Computed values

When gaseous ZrH(iPr)3⁻ (doublet, rearranged, anion of: hydridotriisopropylzirconium) is calculated with ωB97X-D3(BJ), the zero-point vibrational energy is 7.574 eV.
We ran rev-vdW-DF2 on atomic Re on single-layer graphene (isolated adatom) (remark: the same calculation in r2SCAN+rVV10 missed its lab check on barriers; the search for paths was incomplete; functionals disagree on its spin) and found that its hopping diffusion barrier E_hop along the lowest-barrier direction is 0.001 eV.
When the gas-phase conversion of Sc(NH₂)Br₂ to Sc(NH₂)₂Br via protonolysis by NH₃ with release of HBr is calculated with ωB97X-D3(BJ), the reaction entropy change ΔS at 298 K and a pressure of 1 bar is 1.8 J/(mol K) and the ΣZPE(products) − ΣZPE(reactants) is -12.8 kJ mol⁻¹.
When polar orthorhombic (Pca21) Hf0.5Zr0.5O2 ((011) film at +3% biaxial strain, one quasi-random Hf16Zr16O64 cell, uniform polarization reversal with oxygen crossing the cation planes, through Pbcm) is calculated with DFT (PBEsol) (remark: not checked against measurements), the switching barrier Eb is 145.1 meV per formula unit and the Ps = ΔP/2 along the c axis is 73.0 μC/cm².
When the product complex for the gas-phase ligand-exchange reaction MoO₂I₂ + Al(C₂H₅)₃ → MoO₂(C₂H₅)I + Al(C₂H₅)₂I (S = 0) is calculated with ωB97X-D3(BJ), the Al–I separation for the bond created by the reaction is 2.65 Å and the Mayer bond order of the new Al–I bond made by the reaction is 0.54.
When the aq. reaction producing NH₃ + ZrF₄ from HF + ZrF₃(NH₂) (undissociated solutes at 1 mol L⁻¹ in pure water, no explicit solvent molecules) is calculated with r²SCAN-D4/SMD//B3LYP-D4 (remark: checked against only a few measurements; the continuum hydrates HF too weakly), the reaction Gibbs energy ΔrG at 25 °C is -118.5 kJ mol⁻¹.
When the aqueous-phase ligand exchange between [ReO₃(OH)(H₂O)] and C₄H₆O₆ yielding [ReO₃(C₄H₅O₆)(H₂O)] + H₂O (ligand, in any protonation state: L-tartrate) is calculated with ωB97M-V/SMD//B3LYP-D4 with 12 explicit outer waters (remark: not checked against measurements, and ωB97M-V/SMD's mean absolute error on binding constants is 2.5 log units; a species may have a lower form), the log_10 K (25 °C) is 4.1 and the standard reaction Gibbs energy at 25 °C is -23.6 kJ mol⁻¹.
When the homogeneous gas reaction in which Sc(C₂H₅)₂Cl and Zn(C₂H₅)₂ swap ligands to yield Sc(C₂H₅)₃ and Zn(C₂H₅)Cl is calculated with collision-limit rate theory on PBE0-D3(BJ)//ωB97X-D3(BJ) (remark: not checked against measurements; no saddle was found, and the real rate may be far lower), the log10 rate constant (upper bound, cm3 molecule-1 s-1, 100 °C, high-P limit) is -20.4, the log10 rate constant (upper bound, cm3 molecule-1 s-1, 200 °C, high-P limit) is -18.0, the log10 rate constant (upper bound, cm3 molecule-1 s-1, 300 °C, high-P limit) is -16.4 and the log10 rate constant (upper bound, cm3 molecule-1 s-1, 400 °C, high-P limit) is -15.3.
We ran r²SCAN on HSE06 geometries on an interstitial Ag atom in alpha-aluminum oxide (No. 167) (charge +2, spin 1/2, about Ci symmetry, nucleus: O with 4 Al at 1.84 to 1.98 Å, 4.63 Å from the atom with the most spin, mean of 2 alike) (remark: in a test radical the isotropic part was over 25% off the all-electron value) and found that its a_iso(¹⁷O) is -2.58 MHz and its anisotropic part b of the ¹⁷O hyperfine interaction (A∥ = a_iso + 2b) is -1.34 MHz.
We ran transition-state theory on r²SCAN+rVV10 on a single Mg adatom on monolayer MoTe₂ (remark: this method missed its lab check on barriers; only a scale, as the barrier is under 3 kT) and found that its adatom hop rate per path along the easy diffusion direction at 25 °C is 1.9e+11 s⁻¹, its adatom hop rate per path along the easy diffusion direction at 100 °C is 3.4e+11 s⁻¹, its adatom hop rate per path along the easy diffusion direction at 250 °C is 6.6e+11 s⁻¹ and its adatom hop rate per path along the easy diffusion direction at 400 °C is 9.5e+11 s⁻¹.
When iPrOH adsorbed on GaN(0001), with OH on three in four of the top Ga atoms and H2O on the rest (adsorbed without dissociation, 0.95/nm²) is calculated with r²SCAN+rVV10 in VASP (remark: not checked against measurements; the slab has an unscreened polarization field; the surface is metastable, as it has a lower form), the Ead (negative values indicate attraction to the surface) is -0.93 eV.
We ran DFT (r2SCAN) on Sn diffusing interstitially in titanium diboride (No. 191) and found that its Bader charge on Sn at the saddle point is 0.38 e, its magnetic moment of Sn at the transition state is 0 μ_B, its relaxation volume at the saddle point is 31.7 Å³, its closest Sn-B contact in the saddle-point configuration is 2.25 Å and its closest Sn-Ti contact in the saddle-point configuration is 2.42 Å.
When a knocked-on fluorine atom in aluminium fluoride (176-atom α-AlF₃ supercell at 0 K, knock-on atom bonded to 2 Al, direction [-0.74 -0.26 1 0.58], angle to nearest bond 97°, miss distance 0.1 Å at the F atom 2.9 Å ahead, single MD run after a 24.8 eV kick) is calculated with r²SCAN molecular dynamics, the number of surviving Al vacancies is 0.00, the number of surviving F vacancies is 1, the number of surviving interstitials, off-site atoms and antisites is 1, the number of atoms relocated to another lattice site of their own species is 1 and the final PKA displacement is 2.9 Å.
When a Ga atom (with a share of the trapped electrons; neighbours O at 1.90, 1.93, 2.12 and 2.31 Å; nearest metal Ga at 2.70 Å; 1.53 Å from the defect) at an O vacancy (charge 0; the missing O was bonded to 1 In and 2 Ga; nearest metals Ga at 1.5 Å, Ga at 1.6 Å, In at 2.3 Å, Zn at 2.9 Å and Zn at 2.9 Å) in a-InGaZnO (In:Ga:Zn = 1:2:1) is calculated with HSE06 on r²SCAN geometries (remark: such values missed their lab check; a learned potential made the glass), the ⁷¹Ga quadrupole coupling C_Q (eQV_zz/h) is 25.5 MHz and the EFG asymmetry parameter η is 0.39.
We ran rev-vdW-DF2 on the reaction Pt(CH3)3(Cp)* → Pt(CH2)(CH3)2(Cp)* + H* on Si-terminated PtSi(011) (axes b < a < c) precovered with 3.8 CH3 per nm² (in-plane cell area 1.58 nm²) and found that its r(C···H) of the scissile bond in the transition structure is 1.41 Å, its magnitude of the imaginary vibrational wavenumber at the saddle point, slab kept rigid is 1152 cm⁻¹, its net QTAIM charge on the adsorbate in the transition state is -0.23 e and its change in forward activation energy on including zero-point energy is -0.17 eV.
We ran r²SCAN+rVV10 on one Xe atom on free-standing monolayer h-BN with a 13-atom hole (the three rings about one B) whose 9 rim atoms each carry one H (at the top of the permeation barrier) (remark: within the noise) and found that its max. harmonic vib. freq. of the guest (frozen host) is 63 cm⁻¹, its 2nd largest harmonic wavenumber from the guest-only partial Hessian (sheet frozen) is 61 cm⁻¹ and its real wavenumber along the path with the sheet held still is 24 cm-1.
When an S atom (in C2H5S; bonded to C, and to 3 Y of the surface) of reacted EtSH (split into C2H5S (on Y) and H (on O)) on fluorinated bixbyite Y₂O₃(111) with a bridging fluorine density of 3.1 × 10¹⁴ cm⁻² (surface concentration Γ = 0.52 nm⁻²) is calculated with PBEsol ΔSCF on r²SCAN+rVV10 geometries (remark: its lab check passed, but had no case like this; other products may be lower), the S 2p3/2 binding energy (referenced to the vacuum level of the adsorbate-free surface, calibrated to one measured line) is 166.26 eV.
We ran DFT (r2SCAN) on one impact of a neutral 25 eV Ar atom on Si(100)-(2×1), with one OH and one H on each dimer, and every OH on the same side of the row, after 3.4 exchanges per nm² of OH for Cl (incident along the normal, on a line that passes 1.39 Å from Cl 1.9 Å above the top and 1.74 Å from Si 0.1 Å below the top, slab at 0 K) (remark: not checked against measurements; a longer run might end differently; one trajectory, not a mean) and found that its lasting change in total energy on going from the undisturbed target and free incident particle to the relaxed target plus any departed particles at rest is 2.40 eV.
When [Hf(C₁₀H₁₄N₂O₈)(H₂O)₂]²⁺(aq) (square antiprismatic, singlet, ligand bound by 2 amine N and 4 carboxyl O, protonated at carboxyl O ×2; ligand, in any protonation state: ethylenediaminetetraacetate) is calculated with ωB97M-V/SMD//B3LYP-D4 with no outer waters, the Hf charge in Knizia's intrinsic atomic orbital scheme is 1.73 e, the intrinsic atomic orbital charge on the ethylenediaminetetraacetate ligand is -0.20 e, the average net charge per water ligand from IAO population analysis is 0.24 e and the highest IAO charge on any H atom is 0.456 e.
When an In atom (bonded to 6 O; to 5 O without the defect; 3.72 Å from the defect) at an O vacancy (charge +2; the missing O was bonded to 2 In and 2 Zn; nearest metals Zn at 2.4 Å, In at 2.6 Å, Zn at 2.6 Å, In at 2.7 Å and In at 3.3 Å) in a-InGaZnO (In:Ga:Zn = 5:1:3) is calculated with DFT (r2SCAN) (remark: such values missed their lab check, which had only other elements; a learned potential made the glass; includes a lasting rearrangement of the glass; the sign means little, as η is near 1), the ¹¹⁵In NMR quadrupolar coupling parameter C_Q is 367 MHz and the EFG asymmetry parameter η is 0.99.
We ran r²SCAN with HSE06 band edges on an interstitial Pd atom in ceria (cerium dioxide) (each chemical potential set to the energy per atom of the pure element) (remark: a lower state may be missing; not checked against measurements) and found that its E_form (EF at midgap) is 2.80 eV and its ground-state defect charge for EF − EV = Eg/2 is 2 e.
We ran r²SCAN ΔSCF on HSE06 geometries on a Ge atom (bonded to 3 Si at 2.38 to 2.48 Å; 2.2 Å from the defect's centre; 3.2 Å into the Si0.75Ge0.25 from the Si0.75Ge0.25/SiO2 interface at the channel's upper face) at a Si vacancy (charge -1; spin moment 1 μB; 1.7 Å into the Si0.75Ge0.25 from the Si0.75Ge0.25/SiO2 interface at the channel's upper face) in a stack of HfO₂/SiO₂ on (001) Si₀.₇₅Ge₀.₂₅ coherently strained to silicon (remark: atoms' shifts narrowly missed their lab check; one small model of the interface; the alloy is an ordered stand-in; the mean of any spin-split line; atoms move off their sites) and found that its Ge 2p core-level shift relative to the mean binding energy inside defect-free Si₀.₇₅Ge₀.₂₅ is -0.94 eV.
When Ru at the Σ7 (321)[-111] symmetric tilt grain boundary in bcc Mo (substituting for Mo, 5.38 solute atoms per nm²) is calculated with r²SCAN + Landauer transport (remark: this method missed its lab check on pure metals' clean boundaries; the solute changed the boundary's structure; may not be converged), the change in specific resistance relative to the clean grain boundary is 0.128 fΩ m², the ASR (area-specific resistance) is 0.895 fΩ m², the average electron reflection coefficient is 51.6 % and the Landauer–Büttiker conductance per unit area is 0.5767 ×10¹⁵ S/m².
When the band of the rock of NH2 bonded to Si (the lower in wavenumber of 2 such; 2 modes per cell) at the reacting site after the step Ru(dmbd)(CO)3 → Ru(dmbd)(CO)2* + CO (dmbd = 2,3-dimethylbutadiene) on NH₂/NH-terminated β-Si₃N₄(0001) (6.0 NH₂ nm⁻², 6.0 NH nm⁻²) (in-plane cell area of 1.5 nm²) is calculated with r²SCAN+rVV10 (remark: not checked against measurements; the product may have lower forms), the infrared band strength per cell for out-of-plane polarisation is 5.3 km/mol.
When a Ga atom (bonded to 4 O; 3.20 Å from the defect) at interstitial H (charge +1; as a hydroxyl; nearest metals Ga at 2.4 Å, Zn at 2.4 Å, Zn at 2.5 Å, Ga at 2.6 Å and Zn at 2.7 Å) in amorphous Ga-Zn oxide (Ga:Zn = 1:5) is calculated with HSE06 on r²SCAN geometries (remark: such values missed their lab check; a learned potential made the glass), the ⁷¹Ga quadrupole coupling C_Q (eQV_zz/h) is -14.9 MHz.
When an O atom (bonded to 3 In and 1 Zn at 2.06 to 2.16 Å) in amorphous In-Zn oxide (In:Zn = 2:1) (defect-free, quenched sample 5) is calculated with r²SCAN with semicore states (remark: such values missed their lab check; a learned potential made the glass), the electric quadrupole coupling constant C_Q of the O-17 nucleus is 2.06 MHz.
We ran optB88-vdW//rev-vdW-DF2 on the loss of one H atom from adsorbed CH₃OH to the Al/Ru-terminated RuAl(110) surface, leaving CH₃O* and H* (remark: not checked against measurements) and found that its reaction energy with each species adsorbed separately is -0.99 eV.
When a surface Ti atom (bonded to H and 7 Si, and to Si of the adsorbate; level with the adsorbate-free surface's top heavy atom) beside intact adsorbed SiH2(NHtBu)2 on bare C54-TiSi2(001) (coverage 0.64 per nm²) is calculated with r²SCAN on r²SCAN+rVV10 geometries (remark: the thin slab distorts; the surface is metastable, as it has a lower form; at best metastable, as a reacted form is lower), the Bader atomic charge q(Ti) in the electronic ground state is 1.26 e and the final-state Bader charge of Ti, including the core-hole charge is 0.86 e.
When cerium-doped ZrO₂, antipolar orthorhombic phase (Pbca), dopant concentration 12.5% of cation sites (epitaxially strained to the (111) plane of the polar phase at -2% biaxial strain, in its own lowest-energy orientation, single Zr₂₈Ce₄O₆₄ SQS) is calculated with HSE06 on r²SCAN+rVV10 geometries (remark: not checked against measurements), the theoretical VBM–CBM gap (counting any defect levels) is 4.07 eV.
We ran DFT (r2SCAN) on an Y vacancy adjacent to an interstitial N atom in Al₂Y (No. 227) (remark: not checked against measurements) and found that its relative formation energy of N (most stable site = 0) under extreme Al-rich conditions, at which a native defect forms at no energy cost is 0.57 eV, its relative formation energy of N (most stable site = 0) under extreme Y-rich conditions, at which a native defect forms at no energy cost is 3.25 eV and its formation energy relative to the most stable N site, at the midpoint of the chemical potential range is 1.91 eV.
We ran LAK on r²SCAN geometries on an In atom (neighbours O at 2.06, 2.13, 2.13 and 2.18 Å; nearest metal Ga at 3.11 Å; 2.47 Å from the defect) at an O vacancy holding one H (charge 0; as H on metal; the missing O was bonded to 2 In and 2 Ga; nearest metals Ga at 2.0 Å, Ga at 2.0 Å, In at 2.5 Å, In at 2.5 Å and In at 3.5 Å) in a-InGaZnO (In:Ga:Zn = 2:3:1) (remark: not checked against measurements; a learned potential made the glass; the isotropic part lacks core polarization; this form is never the stable one in HSE06) and found that its isotropic ¹¹⁵In HFCC is 94.0 MHz, its smallest-magnitude principal value of the ¹¹⁵In hyperfine tensor is 75.0 MHz, its second-strongest principal hyperfine coupling to the indium-115 nucleus is 78.0 MHz and its largest-magnitude principal value of the ¹¹⁵In hyperfine tensor is 130 MHz.
When O diffusion along the (21-31) twin boundary in hcp Ru is calculated with DFT (PBEsol) (remark: the same calculation in r2SCAN missed its lab check), the energy change on segregation from the lowest-energy site in bulk Ru (negative if energetically favourable) is -2.21 eV.